Computed values

crystal	system	functional	remark	piezoelectric tensor element e33 [C m⁻²]	piezoelectric tensor element e31 [C m⁻²]	piezoelectric tensor element e32 [C m⁻²]	piezoelectric tensor element e15 [C m⁻²]	piezoelectric tensor element e24 [C m⁻²]
polar orthorhombic (Pca21) HfO2	coherently strained (011) film, +3% biaxial, single ferroelectric domain, 1-axis long, 3-axis parallel to the fluorite-referenced polarization	DFT (LDA)	not checked against measurements	-1.81	-2.98	-1.88	-0.56	0.62